Simulation summary

## 4H-SiC [No. 186], Ru substituting for Si, 4H polytype, Si(h) site, q = +1, 1 unpaired electron, no phonon-carrier scattering, defect concentration 1×10²⁰ cm⁻³, directionally averaged
HSE06 (partly with r²SCAN force constants) + T-matrix and Boltzmann transport results
remark: the same calculation in r2SCAN missed its lab check on dopants that give free carriers; the defect's scattering is probably a little low; leaves out scattering by the defect's spin or reorientation; rough, as its electronic state depends on the k-points; the force constants are rough
lattice thermal conductivity at 300 K with defect scattering from force-constant changes only: 318 W/(m·K)